Calculated properties

| Compound | Space group | System | Functional | Computed energy band gap [eV] |
|---|---|---|---|---|
| ordered Sb2Se0.5Te2.5 | - | freestanding sheet, isotropic in-plane strain of +2% | DFT (PBEsol) | 0.34 |
| PdNi3 | Cmmm | - | LAK | 0.00 |